DFT results

crystal, system, functional, remark, result
isolated neutral Sb–La atom pair, for the lowest-energy unrestricted determinant found, scalar-relativistic MP2, unlike r2SCAN's, net number of unpaired spins (0.6 Å apart) 0.00; net number of unpaired spins (0.8 Å apart) 2
isolated neutral Ne–Br atom pair, for the lowest-energy unrestricted determinant found, scalar-relativistic r2SCAN, -, net number of unpaired spins (1.6 Å apart) 1; net number of unpaired spins (1.8 Å apart) 1; net number of unpaired spins (2 Å apart) 1; net number of unpaired spins (2.2 Å apart) 1; net number of unpaired spins (2.4 Å apart) 1; net number of unpaired spins (2.6 Å apart) 1